Q: What does r²SCAN give for ScTiGe4 in Amm2?
A: The elastic constant C44 is 71.9 GPa, the elastic constant C55 is 81.3 GPa and the elastic constant C66 is 95.7 GPa.

Task: estimate the r²SCAN result for LaMgAl3 in I-4m2.
Answer: elastic constant C11 110 GPa, elastic constant C12 35.8 GPa, elastic constant C13 45.7 GPa, elastic constant C33 111 GPa, elastic constant C44 46.9 GPa and elastic constant C66 49.8 GPa

Task: estimate the r2SCAN+rVV10 result for C16H12CdN6S4 in P21/c.
Answer: elastic constant C11 25.9 GPa, elastic constant C12 11.2 GPa, elastic constant C13 14.5 GPa, elastic constant C22 19.7 GPa, elastic constant C23 10.3 GPa and elastic constant C33 21.7 GPa

Q: What does r2SCAN+rVV10 give for Ta4SeS in P4mm?
A: The elastic constant C11 is 277 GPa, the elastic constant C12 is 139 GPa, the elastic constant C13 is 33.2 GPa, the elastic constant C33 is 78.1 GPa, the elastic constant C44 is 39.9 GPa and the elastic constant C66 is 116 GPa.

Task: estimate the r²SCAN result for La2Ru2In in C2/c.
Answer: elastic constant C46 6.4 GPa

Task: estimate the r2SCAN+U result for BaV4O8 in C2/m.
Answer: elastic constant C44 13.6 GPa, elastic constant C55 13.9 GPa, elastic constant C66 76.6 GPa, elastic constant C15 4.9 GPa, elastic constant C25 -7.9 GPa and elastic constant C35 -1.1 GPa

Q: What does r²SCAN give for AgCuPtO4 in C2/m?
A: The elastic constant C11 is 187 GPa, the elastic constant C12 is 117 GPa, the elastic constant C13 is 111 GPa, the elastic constant C22 is 277 GPa, the elastic constant C23 is 106 GPa and the elastic constant C33 is 182 GPa.

Q: What does r²SCAN give for copper(II) molybdate-III?
A: The elastic constant C45 is 5.5 GPa, the elastic constant C46 is -0.7 GPa and the elastic constant C56 is -6.3 GPa.

Task: estimate the r²SCAN result for PdAuBi in Cmcm.
Answer: elastic constant C11 117 GPa, elastic constant C12 105 GPa, elastic constant C13 89.3 GPa, elastic constant C22 98.9 GPa, elastic constant C23 82.2 GPa and elastic constant C33 197 GPa

Task: estimate the r²SCAN result for Ca4Ni3Zn in Pmm2.
Answer: elastic constant C44 28.6 GPa, elastic constant C55 22.0 GPa and elastic constant C66 22.8 GPa

Q: What does r2SCAN+U give for alpha-manganese pyrovanadate?
A: The elastic constant C45 is -5.8 GPa, the elastic constant C46 is 2.6 GPa and the elastic constant C56 is -1.6 GPa.

Task: estimate the r²SCAN result for Sr2B5O9(OH)·H2O in P1.
Answer: elastic constant C45 13.1 GPa, elastic constant C46 1.4 GPa and elastic constant C56 4.7 GPa

Q: What does r2SCAN+U give for ZnMn2CrO6 in P1?
A: The elastic constant C45 is -11.3 GPa, the elastic constant C46 is -15.3 GPa and the elastic constant C56 is -15.4 GPa.

Q: What does r²SCAN give for KYb(CO3)2 in C2/c?
A: The elastic constant C44 is 16.3 GPa, the elastic constant C55 is 29.9 GPa, the elastic constant C66 is 65.0 GPa, the elastic constant C15 is 6.0 GPa, the elastic constant C25 is -8.1 GPa and the elastic constant C35 is 5.3 GPa.

Q: What does r2SCAN+U give for Sr2Fe2O5 in Ima2?
A: The elastic constant C44 is 51.8 GPa, the elastic constant C55 is 62.6 GPa and the elastic constant C66 is 67.6 GPa.

Task: estimate the r²SCAN result for CaNi5Cu7 in Imm2.
Answer: elastic constant C44 37.6 GPa, elastic constant C55 53.6 GPa and elastic constant C66 56.2 GPa

Task: estimate the r²SCAN result for Na3NbO4 (sodium orthoniobate) in C2/m.
Answer: elastic constant C11 161 GPa, elastic constant C12 49.4 GPa, elastic constant C13 30.4 GPa, elastic constant C22 151 GPa, elastic constant C23 25.8 GPa and elastic constant C33 153 GPa

Q: What does r²SCAN give for LaZn3N3 in P63/mmc?
A: The elastic constant C11 is 232 GPa, the elastic constant C12 is 96.3 GPa, the elastic constant C13 is 76.0 GPa, the elastic constant C33 is 278 GPa and the elastic constant C44 is 69.1 GPa.

Task: estimate the r²SCAN result for Na2Ca4ZrNbSi4O17F in P21.
Answer: elastic constant C11 211 GPa, elastic constant C12 56.4 GPa, elastic constant C13 70.5 GPa, elastic constant C22 183 GPa, elastic constant C23 69.3 GPa and elastic constant C33 174 GPa

Task: estimate the r²SCAN result for MgGaAl in Pnma.
Answer: elastic constant C44 17.6 GPa, elastic constant C55 33.7 GPa and elastic constant C66 24.7 GPa

Task: estimate the r2SCAN+rVV10 result for La3BiO4Br4 in Pmm2.
Answer: elastic constant C11 133 GPa, elastic constant C12 53.0 GPa, elastic constant C13 39.0 GPa, elastic constant C22 131 GPa, elastic constant C23 38.3 GPa and elastic constant C33 40.8 GPa

Q: What does r2SCAN+rVV10 give for In3AsTe3 in Cm?
A: The elastic constant C11 is 68.3 GPa, the elastic constant C12 is 12.9 GPa, the elastic constant C13 is 19.7 GPa, the elastic constant C22 is 67.2 GPa, the elastic constant C23 is 22.4 GPa and the elastic constant C33 is 56.8 GPa.

Task: estimate the r²SCAN result for Au4GaSb in P-1.
Answer: elastic constant C44 28.8 GPa, elastic constant C55 19.8 GPa, elastic constant C66 13.4 GPa, elastic constant C14 -0.5 GPa, elastic constant C15 11.5 GPa and elastic constant C16 3.5 GPa

Task: estimate the r2SCAN+rVV10 result for CsGdS2 in P63/mmc.
Answer: elastic constant C11 81.4 GPa, elastic constant C12 28.3 GPa, elastic constant C13 26.3 GPa, elastic constant C33 89.0 GPa and elastic constant C44 25.7 GPa

Task: estimate the r2SCAN+rVV10 result for ScGeTe3 in P21/m.
Answer: elastic constant C46 -1.7 GPa

Q: What does r2SCAN+rVV10 give for C16H10S2 in P-1?
A: The elastic constant C45 is -2.6 GPa, the elastic constant C46 is 0.6 GPa and the elastic constant C56 is -1.4 GPa.

Task: estimate the r2SCAN+rVV10 result for Bi2WO4(TeO3)2 in C2/c.
Answer: elastic constant C11 96.6 GPa, elastic constant C12 34.5 GPa, elastic constant C13 48.0 GPa, elastic constant C22 93.5 GPa, elastic constant C23 39.6 GPa and elastic constant C33 146 GPa

Task: estimate the r²SCAN result for Ag2NbVS4 in P-6m2.
Answer: elastic constant C11 136 GPa, elastic constant C12 25.3 GPa, elastic constant C13 50.0 GPa, elastic constant C33 302 GPa and elastic constant C44 11.0 GPa

Q: What does r²SCAN give for ordered Hf0.5Zr0.5Ir3 in P4/mmm?
A: The elastic constant C11 is 555 GPa, the elastic constant C12 is 115 GPa, the elastic constant C13 is 219 GPa, the elastic constant C33 is 449 GPa, the elastic constant C44 is 219 GPa and the elastic constant C66 is 113 GPa.

Q: What does r²SCAN give for ZrPdAu4 in C2/m?
A: The elastic constant C46 is -16.1 GPa.

Q: What does r²SCAN give for Ba2GaSn3 in Cm?
A: The elastic constant C46 is 2.6 GPa.

Task: estimate the r²SCAN result for KScH2As2O8 in C2/c.
Answer: elastic constant C11 48.1 GPa, elastic constant C12 46.3 GPa, elastic constant C13 21.8 GPa, elastic constant C22 128 GPa, elastic constant C23 35.2 GPa and elastic constant C33 116 GPa